First-principles data

compound & symmetry & case & theory & remark & result \\
\hline
tetragonal AlCa$_{2}$O$_{6}$Ta & I4/m, no. 87 & - & MACE-MPA-0 (machine-learned potential) & - & lowest zone-centre optic mode frequency (negative when imaginary) -119.3 cm^-1 \\
cubic AlBiO$_{6}$Sr$_{2}$ & Fm$\bar{3}$m, no. 225 & P = 6 GPa & DFT (r2SCAN) & - & a-axis length 7.860 Å; crystallographic density D$_{x}$ 6.937 g/cc; average nearest-neighbor distance 2.078 Å; shortest Al nearest-neighbour distance 1.881 Å; maximum distance from Al to its first-shell neighbors 1.881 Å; relative change in volume ΔV/V$_{0}$ -3.494 % \\
monoclinic IrO$_{8}$V$_{3}$ & C2/m, no. 12 & - & vdW-DF-C09 & doubtful: it includes the strain energy of another functional's geometry & ΔE$_{f}$ -2.38 eV/atom \\
orthorhombic ordered Sn$_{0.75}$Si$_{0.25}$S$_{2}$ & Pmmm, no. 47 & - & DFT (r2SCAN) & doubtful: it includes the strain energy of another functional's geometry & ΔE$_{f}$ -0.29 eV/atom \\
monoclinic ordered Sn$_{0.5}$Si$_{0.5}$O$_{2}$ & Pc, no. 7 & under biaxial strain of +3% in the (001) plane & HSE06@PBE & - & theoretical minimum direct energy gap 5.164 eV \\
monoclinic Co$_{3}$Ni$_{3}$Pd$_{4}$ & Cm, no. 8 & - & PET-OMat-S (machine-learned potential) & - & cell volume per atom 12.8 Å³ per atom \\
tetragonal ordered ZrGe$_{0.5}$Si$_{0.5}$O$_{4}$ & I$\bar{4}$, no. 82 & +1.6% [100] uniaxial strain & DFT (PBE) & - & theoretical energy gap 3.87 eV \\
orthorhombic niobium pentoxide & Pmm2, no. 25 & +1.6% biaxial strain parallel to (010), zero out-of-plane strain & DFT (PBEsol) & - & average nearest-neighbor distance 1.928 Å; shortest O nearest-neighbour distance 1.882 Å; maximum distance from O to its first-shell neighbors 2.122 Å \\